First-principles data

| formula | symmetry | case | method | remark | result |
|---|---|---|---|---|---|
| monoclinic zirconium oxide | P2_1/c, No. 14 | complex of a C dopant on an O site and a Si dopant on a Zr site, charge +4, at a 3-fold site of O, C1 symmetry, local vibrational mode: the 3rd highest of 3 | DFT (r2SCAN) | its lab check passed, but had no case like this | mode frequency (harmonic) 867 cm^-1; harmonic LVM frequency (defect carbon as ¹³C instead of ¹²C) 862 cm^-1; harmonic frequency with the defect's ²⁸Si replaced by ³⁰Si 862 cm^-1 |
| the reaction cyclo[C(CHCH3)CHCHCHCH]* → cyclo[C(CHCH2)CHCHCHCH]* + H* on Ru(0001) | - | - | harmonic transition-state theory on rev-vdW-DF2 | this method missed its lab check on barriers | log10(k_1/s⁻¹), forward step, T = 200 °C 8.0; log10(k_1/s⁻¹), forward step, T = 300 °C 8.8; log10(k_1/s⁻¹), forward step, T = 400 °C 9.4; log10 of the reverse rate constant in s⁻¹ at 300 °C, per site at unit coverages 4.5; log₁₀ of the surface reaction probability per collision from the gas phase at 300 °C 0.0 |
| F at the Ir Σ3 (111)[1-10] symmetric tilt GB (fcc) | - | 1 solute atom per 0.77 nm² | RPBE | only its sign in r2SCAN was checked against measurements | Rice-Wang change in cleavage work per impurity atom (negative when embrittling), impurity left in place on cleavage -2.72 eV |
| hydroxylated monoclinic HfO2(-111) surface (2.3 terminal OH/nm², 2.3 bridging OH/nm²) | - | Cl atom (bonded to Hf, and to Hf of the surface; accepting an H bond from O; one of 2 alike) of intact adsorbed HfCl4, adsorbed at an areal density of 0.76/nm² | PBEsol ΔSCF on r²SCAN+rVV10 geometries | its lab check passed, but had no case like this; partly dissociated, with a bond stretched by over 18%; at best metastable, as a reacted form is lower; a bond of the surface opens | Cl 2p3/2 binding energy (referenced to the vacuum level of the adsorbate-free surface, calibrated to one measured line) 203.75 eV |
| gaseous HfF4(OH2) | - | name: aquatetrafluorohafnium | ωB97X-D3(BJ) | - | shortest Hf–F bond length (central atom to ligand) 1.910 Å; maximum centre-to-ligand Hf–F distance 1.933 Å; Hf–O distance 2.365 Å; min ∠F-Hf-F 100 deg; largest F–Hf–F bond angle 120 deg; minimum bond angle θ(F–Hf–O) 76 deg |
| perovskite SrHfO3 with 2 Sc substituting for Hf and 1 O vacancy per 8 formula units | - | 0 K clamped monodomain response, lowest-energy atomic arrangement found, zero-stress geometry in Pm, axes a_pc ≤ b_pc ≤ c_pc | r²SCAN+rVV10 with PBEsol's Born charges and ε∞ | not checked against measurements | ε_r along a between E = −1 and +1 MV/cm 26.6; change in a-axis polarization from 0 to 1 MV/cm 2.26 μC/cm2; W_st (1 MV/cm, E ∥ a) 1.13 J/cm³ |
| gas-phase reaction SnMe3(SiCl3) → SnMe3 + SiCl3 | - | - | ωB97M-V//PBE0-D3(BJ) | - | BDE at 298 K 293.9 kJ/mol; Δ_rG (298 K, 1 bar) 241 kJ/mol; Δ_rG (500 K, 1 bar) 202 kJ/mol; Δ_rG (700 K, 1 bar) 164 kJ/mol |
| freestanding Hf0.5Zr0.5O2 membrane with (001) faces and 4 cation layers, derived from the polar oIII polymorph (Pca2_1) | - | c-axis polarization, alternating hafnium and zirconium planes, uptake of 1 OH⁻ per 26 Å² on the positive face and as many H⁺ on the negative face | r²SCAN+rVV10 | not checked against measurements | average bond length d_avg of O coordinated to 2 metal atoms at the surface with negative polarization charge 2.01 Å; average Bader charge of O bonded to 2 cations at the negative polar face -1.24 e; average bond length d_avg of O coordinated to 3 metal atoms at the surface with negative polarization charge 2.16 Å; average Bader charge of O bonded to 3 cations at the negative polar face -1.35 e; mean length of the bonds from OH to its 2 coordinating metal ions at the negative polar termination 2.19 Å; ⟨q_Bader⟩ for OH coordinated by 2 cations on the negative polar face -0.68 e |
| gaseous Ru(Me-amd)2 | - | name: bis(N,N'-dimethylacetamidinato)ruthenium | r²SCAN-D4//ωB97X-D3(BJ) | not checked against measurements; the double hybrid and the other functionals disagree; more diffuse functions might bind the anion more | EA_ad 0.34 eV |
| zircon-type hafnium orthosilicate | - | complex of a vacancy on the O sublattice and a vacancy on the O sublattice, charge -3, spin 1/2, about C1 symmetry, nucleus: O with 1 Si at 1.71 Å and 2 Hf at 2.08 to 2.17 Å, 3.76 Å from the atom with the most spin | PBEsol on HSE06 geometries | - | ¹⁷O hyperfine coupling (A_xx + A_yy + A_zz)/3 -23.5 MHz; ¹⁷O dipolar hyperfine coupling T (A∥ = a_iso + 2T) -2.58 MHz; atomic spin population (Voronoi partitioning) 0.021 electrons |
| gas-phase dissociative electron attachment e⁻ + Si(O)MeCl → SiOCl⁻ + CH3 | - | - | B2GP-PLYP-D3(BJ)//ωB97X-D3(BJ) | not checked against measurements | thermodynamic energy threshold E_thr at 0 K 0.50 eV |
| third transition state in the aqueous cleavage of the Ge-O bond of Ge(OH)3-OSi(OH)3 (a cluster model of SiGe's oxide) by HCl | - | 3 further explicit waters, etchant at 1 mol/L, its parts already together, associative path; at this point: Ge-O breaks | ωB97M-V/SMD//B3LYP-D4 | - | Ge-O Wiberg bond order (bond to the leaving group) 0.15; net atomic charge of the germanium centre from intrinsic atomic orbitals 1.61 e; net atomic charge of the leaving O from IAO population analysis -0.89 e |
| the reaction hfac* → CF2C(O)CHC(CF3)O* + F* on Al-terminated θ-CuAl2(001) | - | hfac: hexafluoroacetylacetonate | harmonic transition-state theory on optB88-vdW//rev-vdW-DF2 | the same calculation in rev-vdW-DF2 missed its lab check on barriers | log10 of the reverse rate constant in s⁻¹ at 300 °C, per site at unit coverages -7.4 |
| Si dangling bond with two Si back bonds and one O back bond near the Si(001)/HfO2 interface after Cl addition | - | 0.5 Å beneath the top (001) surface of Si in contact with HfO2, interface 1 | DFT (r2SCAN) | one site in one model; the site was built around H, so may be tight; a lower structure may be missing; the passivant also bonds to other atoms; not checked against measurements | binding energy of Cl relative to a free Cl atom (positive if bound), charge state 0 before and after binding 3.97 eV; dissociation energy to release a free Cl atom with the Fermi level at the VBM of Si (positive if bound) 3.97 eV; binding energy E_b with respect to a free Cl atom (E_F at Si mid-gap, E_b > 0 if bound) 3.97 eV; binding energy E_b with respect to a free Cl atom (E_F at the Si CBM, E_b > 0 if bound) 3.97 eV |
| amorphous Si3N4 with 4.3 NH2 and 4.3 NH per nm² | - | reaction N-H* + Ru(tmm)(CO)3 → N-Ru(CO)3(tmm·H)* (Ru(tmm)(CO)3 = tricarbonyl(trimethylenemethane)ruthenium) at a full inhibitor layer of 2,2,6,6-tetramethyl-3,5-heptanedione (enol) (bound by Hthd + NH2* → C11H19O2* + NH3; 1.7 per nm²), less one molecule per cell,, 1.16 nm² cell | ωB97M-V//r²SCAN+rVV10 | not checked against measurements; its edge-sharing tetrahedra may be unusually reactive; one patch of a glass that a learned potential made; the reference layer relaxed to a lower form; the slab has a lower form | reaction energy with the products still adsorbed, referenced to the separated reactants -0.28 eV |
| a single Bi adatom on W(110) | - | unreacted with the surface | DFT (PBEsol) | the same calculation in r2SCAN+rVV10 missed its lab check | binding energy relative to the free atom (positive = bound) 4.64 eV |
| low-density a-InGaZnO4 (ρ = 5.24 g/cm³) | - | Zn atom (bonded to 4 O at 1.92 to 2.11 Å), defect-free, melt-quenched sample 4 | LAK on r²SCAN geometries | such values missed their lab check; a learned potential made the glass | electric quadrupole interaction constant C_Q(⁶⁷Zn) -18.8 MHz |
| SiOCH, modeled as methylated amorphous SiO2 with 2.8 Si-CH3 and 1.4 OH per nm² | - | reaction O-H* + Si2Cl6 → O-SiCl3* + SiHCl3, 1.45 nm² surface unit cell, gas-phase pressure of 10 Pa | transition-state theory on optB88-vdW//r²SCAN+rVV10 | r2SCAN+rVV10 missed its lab check on sticking probabilities; one patch of a glass that a learned potential made; the slab may have a lower form; with estimated vibrations | log₁₀ of the net reaction rate per surface site (s⁻¹) at 150 °C, side reactions ignored -11.7; log₁₀ of the net reaction rate per surface site (s⁻¹) at 250 °C, side reactions ignored -9.9; log₁₀ of the net reaction rate per surface site (s⁻¹) at 350 °C, side reactions ignored -8.6; log₁₀ of the net reaction rate per surface site (s⁻¹) at 450 °C, side reactions ignored -7.6 |
| a-GaZnO (Ga:Zn = 5:1) | - | O vacancy holding one H (charge 0; as H on metal; the missing O was bonded to 3 Ga; nearest metals Ga at 1.7 Å, Ga at 2.2 Å, Ga at 2.4 Å, Ga at 3.1 Å and Zn at 3.5 Å) | hybrid DFT (HSE06) | not checked against measurements; a learned potential made the glass | energy relative to the average of the two neighboring charge states (positive if this form is never stable) 0.51 eV |
| otherwise hydrogen-covered silicon (111) face | - | band of the bend of SiH bonded to three Si (4 modes per cell) at the reacting site before the step SiH2Cl2(g) → SiHCl2* + H* (at two neighbouring top atoms (bare Si and bare Si)), 1.2 nm² surface cell | r²SCAN+rVV10 | - | mean harmonic wavenumber weighted by IR intensity 628 cm^-1; ω_harm (D in place of H) 468 cm^-1 |
| the gas-phase reaction Ru(MeCp)(dmpd) + NH3 → Ru(dmpd)(NH2) + MeCpH | - | dmpd: 2,4-dimethylpentadienyl | PBE0-D3(BJ) | not checked against measurements; the saddle lies below the separated products; the barrier from the reactants' complex may be much higher | enthalpy of activation at 298 K (one step, relative to separated reactants) 180.2 kJ/mol; ΔS_act at 298 K, 1 bar (one step, reactants at infinite separation) -163 J/(mol K) |
| antipolar orthorhombic (Pbca) ZrO2 with Gd on 6.25% of the cation sites, Si on 3.12% of the cation sites and compensating vacancies on 1.56% of the O sites | - | stress-free, one quasi-random Zr29Gd2SiO63 cell | DFT-LDA | not checked against measurements | smallest pseudocubic lattice constant 5.007 Å; intermediate axis length of the pseudocubic unit cell 5.051 Å; longest pseudocubic lattice constant 5.206 Å |
| amorphous In-Ga-Zn-O (In:Ga:Zn = 2:1:2) | - | Zn atom (bonded to 6 O; 2.67 Å from the defect) at an O vacancy holding two H (charge +2; as one H on metal and a hydroxyl; the missing O was bonded to 3 In and 1 Ga; nearest metals Ga at 1.8 Å, In at 2.3 Å, In at 2.5 Å, In at 2.5 Å and Ga at 3.6 Å) | DFT (r2SCAN) | not checked against measurements; a learned potential made the glass; without the cell's charged background, about 0.2 eV higher per unit of positive charge; with the core hole its sign may differ | ΔE_B(Zn 1s, initial state) with respect to the pristine-film Zn average -0.31 eV; initial-state contribution to the Zn 1s binding energy shift, referenced to the same atom with no defect present -0.06 eV |
| TiN(111), with a full layer of O in the places of the next N, and H on one O in three, carrying the product of Mo(CO)6 → Mo(CO)5* + CO | - | reaction Mo(CO)5* + H2 → MoH(CO)5* + H* (with that H on an atom that held the fragment), 0.93 nm² cell, gas at 10 Pa | transition-state theory on optB88-vdW//r²SCAN+rVV10 | not checked against measurements; other bonds change too; the precursor's own reaction is doubtful; the product can fall back, so it assumes a further step that takes 1 s; the saddle may be that of another motion; with estimated vibrations | log₁₀ of the net reaction rate per surface site (s⁻¹) at 150 °C, side reactions ignored -15.2; log₁₀ of the net reaction rate per surface site (s⁻¹) at 250 °C, side reactions ignored -13.9; log₁₀ of the net reaction rate per surface site (s⁻¹) at 350 °C, side reactions ignored -13.0; log₁₀ of the net reaction rate per surface site (s⁻¹) at 450 °C, side reactions ignored -12.3 |
| one Zr atom on free-standing monolayer h-BN with a 21.8° tilt boundary of pentagons and heptagons, with B-B bonds | - | - | r²SCAN+rVV10 | this method missed its lab check | E_b at the lowest-energy site, relative to the free atom (positive = bound) 1.92 eV; saddle-point energy for passing through, measured from the free-atom limit 1.34 eV; energy at the most stable site relative to bulk Zr 4.04 eV; E_f of the penetration transition state (μ_Zr = bulk Zr) 7.30 eV; energy at the most stable site relative to an adatom on the pristine sheet -0.91 eV; energy relative to an adatom on the pristine sheet at the transition state for passing through 2.35 eV |
| reactant complex of the gas-phase ligand exchange MoO2I2 + SiH3N(CH3)2 → MoO2(N(CH3)2)I + SiH3I | - | in the singlet electronic state | ωB97X-D3(BJ) | - | entropy relative to the separated reactants at 298 K and 1 bar -199.4 J/(mol K); q_Hirshfeld (first reactant fragment) -0.18 e |
| the gas-phase dissociative electron attachment e⁻ + AgCl(NH3) → AgCl⁻ + NH3 | - | - | PBE0-D3(BJ)//ωB97X-D3(BJ) | not checked against measurements | thermodynamic energy threshold E_thr at 0 K -0.29 eV |
| AlN:Nd (25 cat%), layered hexagonal structure with the layers fixed flat | - | fully relaxed Al36Nd12N48 supercell, one special quasi-random structure | DFT (r2SCAN) | not checked against measurements | relative energy with respect to the wurtzite phase 324.2 meV per formula unit |
| 1.0×10²¹ cm⁻³ As-doped SiC (polytype 4H, P63mc, C-site dopant fraction 2.08%) | - | ordered neutral h-site dopants, 4 Si neighbors, undoped-host lattice (r2SCAN), site sym. 3m, w/o SOC | TASK on r²SCAN geometries | not checked against measurements; another form is close in energy, and other methods may prefer it | zone-folding-corrected Fermi velocity ratio v_F(doped)/v_F(undoped band) 0.98; Bloch spectral weight of the unfolded band at the Fermi level E_F 95 %; As-projected weight of the band at E_F 2.3 %; contribution of the replaced host atom to the band at the Fermi surface before doping 0.4 % |
| asymmetric 54.0° grain boundary (-2 -11 8)/(-4 -1 2) (Σ63) in CsCl-type RuAl | - | - | DFT (r2SCAN) | a lower structure may exist | largest interstitial void radius (void center to nearest nucleus) 2.08 Å |
| gas-phase reaction GeCp2 → GeCp + Cp | - | - | r²SCAN-D4//PBE0-D3(BJ) | not checked against measurements | BDE at 298 K 258.2 kJ/mol |
| cleavage of hydrogen from surface-bound CH3CH2CH2, with CH3CH2CH and H both staying adsorbed, on C54-TiSi2(111) terminated by silicon | - | - | r²SCAN+rVV10//rev-vdW-DF2 | the same calculation in rev-vdW-DF2 missed its lab check | energy barrier for the surface reaction from the adsorbed initial state 0.92 eV |